| Crystal | Symmetry | System | Method | Remark | Result |
|---|---|---|---|---|---|
| an O vacancy with added 2 H near the interface of SiO2 on the polar faces of 4H-SiC | - | 5.0 Å into the amorphous SiO2 from interface 1, the Si face, (0001), of 4H-SiC against SiO2 | TASK | one site in one model; a metastable level in HSE06; the passivant doesn't stay bonded at the defect; the same calculation in HSE06 missed its lab check | transition level above valence band of 4H-SiC (+2/+1) 1.77 eV |
| O interstitial near the amorphous HfO2/amorphous Al2O3 interface | - | 0.9 Å into the amorphous HfO2 from interface 1, bonded to 1 Hf + 1 O at charge +2, bonded to 2 Al + 1 Hf at charge -2 | HISS | one site in one model; a metastable level in HSE06; includes a wider rearrangement of the stack; not converged with the cell's size; its depth differs with its charge; the same calculation in HSE06 missed its lab check | transition level above valence band of amorphous HfO2 (+1/-2) 2.15 eV; transition level above valence band of amorphous HfO2 (0/-1) 2.65 eV |
| amorphous InGaZnO4 with a surface OH density of 6.9 nm⁻² | - | reaction O-H* + O-TaCl4* → (O)2TaCl3* + HCl (later ligand exchange; following O-H* + TaCl5 → O-TaCl4* + HCl; the grafted Ta is bonded to one O and one OH of the surface), 1.16 nm² cell | rev-vdW-DF2//r²SCAN+rVV10 | r2SCAN+rVV10 missed its lab check on barriers; a lower path may exist; one patch of a glass that a learned potential made | activation barrier 0.77 eV; reverse barrier (from the adsorbed products) 0.13 eV; overall barrier (largest rise from any state to a later one, desorption included) 0.81 eV |
| CH2* on Cl-precovered Mo(110), 8.9 Cl nm⁻² | - | 1.12 nm² cell | RPBE//rev-vdW-DF2 | the same calculation in rev-vdW-DF2 missed its lab check on clean surfaces; the layer rearranges into a higher form than its reference, and a lower one may exist | formation energy (against CH4(g) and H2(g)) 2.08 eV; change in adsorption energy from the clean surface (positive if weaker) 1.37 eV |
| CH3CH2OH* → CH3CH2O* + H* on EtCp-precovered Rh(111) (1.9 EtCp/nm²) | - | 1.57 nm² cell | RPBE//rev-vdW-DF2 | it binds differently on the clean surface; the clean surface's cell may differ in width | energy of the transition state less that on the clean surface, both relative to the gas 0.05 eV |
| 2H-AlN | - | H_i-Be_Al, charge -1, spin 1/2, about Cs symmetry, nucleus: Al with 4 N at 1.87 to 1.90 Å, 4.0 Å from the atom with the most spin | DD-PBE0 on HSE06 geometries | this charge is never the stable one | quadrupole coupling eQVzz/h of ²⁷Al 2.05 MHz; net spin on the atom (in its Voronoi cell) 0.010 electrons |
| a-InGaZnO (In:Ga:Zn = 2:1:3) | - | O atom (bonded to 1 Ga and 2 Zn; 3.58 Å from the defect) at interstitial H (charge -1; as H on metal; nearest metals Zn at 1.5 Å, Zn at 1.8 Å, Zn at 1.9 Å, Zn at 2.9 Å and Zn at 3.4 Å) | r2SCAN | such values missed their lab check; a learned potential made the glass; usually not the lowest form at this charge; includes a lasting rearrangement of the glass | quadrupole coupling C_Q of ¹⁷O 4.14 MHz; field-gradient asymmetry η 0.58 |
| TiSi2 | Cmcm | Va_Si-N_i, vacancy on the 4c Si site whose nearest neighbor is Si at 2.38 Å | r2SCAN | - | relaxation volume (216-site supercell) 4.3 Å³; distance from the defect atom to the nearest Si atom 1.82 Å; distance from the N defect atom to the center of the vacant site 1.94 Å; Bader charge of the N defect atom -2.05 e |
| bare Ir(111) | - | ordered monolayer of the thiol C11H24S (R-SH → RS* + ½ H2, R = undecyl), 3.93 molecules per nm², 1 per cell | optB88-vdW on rev-vdW-DF2 geometries | not checked against measurements; noisy by about 0.05 eV | work function of the uncoated surface 5.76 eV |
| SiH2I2(ads) → SiH2I(ads) + I(ads) on Si-terminated Mo5Si3(110) | - | - | RPBE//rev-vdW-DF2 | not checked against measurements | reaction energy (each species adsorbed separately) -1.18 eV |
| isolated Zn adatom on F-terminated TiN(111) (a full F monolayer in place of the next N layer) | - | - | RPBE | the same calculation in r2SCAN+rVV10 missed its lab check on barriers; a barrier under about 0.01 eV isn't resolved; an idealized termination | hopping diffusion barrier in the easiest direction 0.008 eV |
| In2O3 in the amorphous phase | - | In atom (with a share of the trapped electrons; neighbours O at 2.07, 2.10, 2.17 and 2.27 Å; nearest metal In at 2.78 Å; 2.5 Å from the defect) at interstitial H (charge -1; as a hydroxyl; nearest metals In at 2.5 Å, In at 2.6 Å, In at 2.7 Å, In at 2.9 Å and In at 3.0 Å) | r2SCAN | not checked against measurements; a learned potential made the glass; it may ionize in a larger cell; metals trap two of the electrons, and in HSE06 such forms are almost never as stable as charge +1; without the cell's charged background, about 0.2 eV higher per unit of positive charge; with the core hole its sign may differ | initial-state In 1s binding-energy shift (relative to its element's mean in the defect-free film) 0.24 eV; initial-state In 1s binding-energy shift (relative to the same atom without the defect) 0.22 eV |
| tetragonal GeO2 | - | Mn_Ge, charge -1, spin 2, about D2h symmetry, nucleus: Ge with 6 O at 1.85 to 1.93 Å, 2.86 Å from the atom with the most spin, mean of 2 alike | PBEsol on HSE06 geometries | - | quadrupole coupling eQVzz/h of ⁷³Ge -19.5 MHz; net spin on the atom (in its Voronoi cell) 0.007 electrons |
| SrF2 (111) | - | reaction Sr* + 2 F* + 2 Hdmae(g) → Sr vacancy + Sr(dmae)2(g) + 2 HF(g) (dmae = 2-dimethylaminoethoxide) at a top Sr atom (originally bonded to 7 F), 1.29 nm² cell | ωB97M-V//r²SCAN+rVV10 | r2SCAN+rVV10 missed its lab check on which materials etch | overall reaction energy per atom removed 7.49 eV |
| MoCl5 on 1 ML H-capped 4H-SiC(0001) (one H atop each top Si) | - | coverage 1.02 per nm², intact | r²SCAN+rVV10 | the gap nearly closes, so it's sensitive to the cell and method | deformation energy of the surface 0.00 eV; deformation energy of the adsorbate 0.00 eV; interaction energy of the deformed adsorbate and surface -0.37 eV; nonlocal dispersion term of the adsorption energy -0.30 eV; zero-point energy change on adsorption 0.01 eV; highest harmonic wavenumber of the adsorbate 443 cm-1 |
| Ni3Si | Pm-3m | Os diffusion by exchange with a vacancy, on Ni's site, paired with a vacancy of Ni | RPBE on r²SCAN geometries | not checked against measurements; activation energies built on it missed their lab check | migration barrier (in all three dimensions) 1.28 eV; top of the highest hop in which the guest moves (above the lowest guest-vacancy pair) 1.28 eV |
| α-cristobalite SiO2(101) surface with 4.9 single silanol groups per nm² | - | O atom (in Cl2HO3Si; bonded to 2 O) of the adsorbed product of the step O-SiHCl2* + O3 → O-SiCl2(OOOH)* (earlier: SiHCl3 binds at O-H and loses Cl as HCl), coverage 0.61 per nm² | HSE06 ΔSCF on r²SCAN+rVV10 geometries | not checked against measurements; the product may have lower forms; less sure, as electrons probably drifted into a level that the hole pulls down | core-level O 1s binding-energy shift (relative to O bonded to 2 O in gaseous O3) -6.24 eV |
| monoclinic HfO2 | P21/c | La_Hf, charge +2, spin 3/2, about C1 symmetry, nucleus: Hf with 7 O at 2.00 to 2.31 Å, 7.45 Å from the atom with the most spin | DD-PBE0 on HSE06 geometries | a lower, rearranged state exists; the isotropic part lacks core polarization | isotropic ¹⁷⁷Hf hyperfine coupling a -7.65 MHz; axial ¹⁷⁷Hf hyperfine coupling b (A∥ = a + 2b) 0.40 MHz |
| InSb:Bi (F-43m, N_Bi = 4.5×10²⁰ cm⁻³, 3.12% of Sb sites) | - | periodic array of neutral dopants, at the undoped r2SCAN+rVV10 lattice, no spin-orbit coupling | LAK on r²SCAN geometries | not checked against measurements | band velocity relative to the undoped band's (corrected for the array's band folding, conduction band, at the level that one electron per dopant would reach) 1.01; spectral weight kept by the unfolded band (conduction band, at the level that one electron per dopant would reach) 99 %; share of the band on Bi (conduction band, at the level that one electron per dopant would reach) 1.6 %; share of the band on the replaced atom before doping (conduction band, at the level that one electron per dopant would reach) 1.5 % |
| Hf_Ti substitutional defect in amorphous TiB2 | - | mean over sites | r2SCAN | not checked against measurements; a learned potential made the glass; sites were chosen for an easy hop of the host's atom | binding energy to a neighbouring Ti vacancy (positive if they attract) 0.17 eV; barrier to hop into a neighbouring Ti vacancy 1.75 eV; activation energy of the vacancy hop relative to Ti's own (barrier difference less binding) -0.13 eV |
| clean Ge(100)-p(2×2) with buckled dimers | - | Zr atom (bonded to 4 Cl, and to Ge of the surface) of intact adsorbed ZrCl4, coverage 0.78 per nm² | r²SCAN ΔSCF on r²SCAN+rVV10 geometries | its lab check passed, but had no case like this; its calibration, in a metal, may not carry over; less sure, as electrons probably drifted into a level that the hole pulls down; less sure for a transition metal in a compound | core-level Zr 3d5/2 binding energy (from the vacuum level of the adsorbate-free surface, calibrated to one measured line) 186.22 eV |
| amorphous As2Se3 | - | reaction As-Se + H2 → As-H + H-Se of one molecule with one As-Se bond, at one 2.45 Å bond picked as typical, with the attacked As bonded to 3 Se, and the leaving Se to 2 As at an angle of 85° to the bond | r²SCAN+rVV10 | barely checked against measurements; a learned potential made the glass; probably about 0.2 eV too low, to judge by coupled cluster on molecules | transition-state energy (relative to the free gas and the empty glass) 1.54 eV; activation barrier (from the molecule's lowest state beside the bond) 1.03 eV |
| rutile SnO2 | - | Va_Sn-Sb_Sn, in its lowest form at each charge | r2SCAN | not checked against measurements | transition level above valence band (-2/-3) 1.25 eV; pressure coefficient of the transition level's height above the valence band (-2/-3) 11 meV/GPa; pressure coefficient of the transition level's depth below the conduction band (-2/-3) 43 meV/GPa |
| substitutional Sc at the Co site 0.9 Å below the Co/Si-terminated CoSi(100) surface | - | Sc relaxes off the site | r²SCAN+rVV10 on rescaled rev-vdW-DF2 geometries | the same calculation in rev-vdW-DF2 missed its lab check on pure metals; the slab may have a lower magnetic state; the clean slab may be magnetic | substitution energy (Sc taken from solid Sc, Co returned to ferromagnetic solid Co) -0.49 eV |